amorphous InGaZnO₄ with 6.9 OH groups/nm², surface Ga atom (bonded to 4 O, and to N of the adsorbate; 2.3 Å below the adsorbate-free surface's top heavy atom) beside intact adsorbed NH3, coverage 0.86 per nm² | r2SCAN ΔSCF on r2SCAN+rVV10 geometries (remark: its lab check passed, but had no case like this; one small patch, and a learned potential made the glass; the surface is metastable, as it has a lower form; its calibration, in a metal, may not carry over) | Ga 2p3/2 XPS binding energy referred to the vacuum level of the surface before adsorption and calibrated to a single measured peak: 1122.23 eV